First-principles data

Co2Pd7Te6 in C2, double counting: fixed, bands: r2scan, kelvin: 600 by r2SCAN+DMFT at 600 K with a fixed double counting, paramagnetic -> DMFT-calculated electronic gap of the paramagnet 0.0 eV, largest long-lived local moment along one axis in paramagnetic DMFT 0.67 Bohr magnetons, maximum DMFT instantaneous local moment √⟨m_z²⟩ 1.55 Bohr magnetons
tetragonal Al2CoMn in P4/mmm, #123 by r2SCAN meta-GGA (remark: the magnetic order is undecided) -> total magnetic moment per atom 0.6 μB per atom
monoclinic AlScLa2O6 in P21/c, #14 by HSE06 hybrid DFT -> theoretical lowest direct bandgap 5.93 eV
tetragonal ScAgBa2O4(110) in P4/mmm, #123 by r2SCAN meta-GGA -> ionization potential 4.9 eV